* HfZr2Nb2N5 in R3m, -0.5% uniaxial strain along [0001]: r²SCAN mean lateral strain ε_lat 0.176 %
* ScGe2SbSe5 in P3m1, -1.5% uniaxial strain along [1-100]: rev-vdW-DF2 mean lateral strain ε_lat 0.407 %
* LuNi2B2C in I4/mmm, +1.5% uniaxial strain along [110]: PBEsol mean lateral strain ε_lat -0.377 %
* ScInN2 in P4/mmm, -1% uniaxial strain along [110]: r²SCAN mean lateral strain ε_lat 0.293 %
* NaLiNb2O6 in R3, +3% uniaxial strain along [0001]: PBE mean lateral strain ε_lat -0.622 %
* Ge2InSbTe5 in P3m1, +3% uniaxial strain along [1-100]: rVV10 mean lateral strain ε_lat -0.996 %
* Hg2SSe in P3m1, +1% uniaxial strain along [0001]: PBE mean lateral strain ε_lat -0.295 %
* Ga2Al3P3As2 in R3m, +2.25% uniaxial strain along [0001]: PBE mean lateral strain ε_lat -0.400 %